rev-vdW-DF2 gives the reaction HF* → F* + H* on Ni/Si-terminated NiSi(010) (axes b < a < c) (remark: the saddle is mainly another motion than the bond's breaking) a d(F–H) at the transition state for the bond being cleaved of 0.97 Å, an abs(ν<sub>imag</sub>) at the TS, rigid slab of 20 cm-1, a Q<sub>ads</sub>^TS (Bader, net) of -0.10 e and a zero-point energy correction to the forward activation energy of 0.00 eV. rev-vdW-DF2 predicts that HF(ads) → F(ads) + H(ads) on Mo(110) with 10.7 F atoms per nm² preadsorbed (supercell area of 1.12 nm²) (remark: the layer has a lower arrangement that the search missed; the layer rearranges into a higher form than its reference, and a lower one may exist) has a d(F–H) at the transition state for the bond being cleaved of 1.17 Å, an abs(ν<sub>imag</sub>) at the TS, rigid slab of 906 cm-1, a Q<sub>ads</sub>^TS (Bader, net) of -0.39 e and a zero-point energy correction to the forward activation energy of -0.16 eV. rev-vdW-DF2 gives the dissociation of adsorbed HF into adsorbed F and H on Rh(111) with 11.9 preadsorbed O atoms per nm² (supercell area of 1.01 nm²) a d(F–H) at the transition state for the bond being cleaved of 1.50 Å, an abs(ν<sub>imag</sub>) at the TS, rigid slab of 607 cm-1, a Q<sub>ads</sub>^TS (Bader, net) of -0.37 e and a zero-point energy correction to the forward activation energy of -0.15 eV. rev-vdW-DF2 gives the decomposition of the HF adsorbate to F and H adatoms on aluminum-terminated theta-CuAl<sub>2</sub>(001) (remark: the saddle is mainly another motion than the bond's breaking) a d(F–H) at the transition state for the bond being cleaved of 0.95 Å, an abs(ν<sub>imag</sub>) at the TS, rigid slab of 77 cm-1, a Q<sub>ads</sub>^TS (Bader, net) of -0.12 e and a zero-point energy correction to the forward activation energy of 0.01 eV.